Computed values

Task: estimate the r²SCAN result for the 20 O atoms (those within 4 Å of the defect) at an O vacancy holding one H (charge -1; as H on metal; the missing O was bonded to 2 In and 1 Zn; nearest metals Zn at 1.4 Å, Ga at 1.5 Å, In at 2.4 Å, Zn at 2.9 Å and Zn at 3.5 Å) in amorphous InGaZnO₄ cooled from the melt at 3 K/ps (remark: not checked against measurements; a learned potential made the glass; metals trap two of the electrons, and in HSE06 such forms are almost never as stable as charge +1; without the cell's charged background, about 0.2 eV higher per unit of positive charge).
Answer: site-averaged initial-state O 1s CLBE shift relative to the same sites without the defect -0.04 eV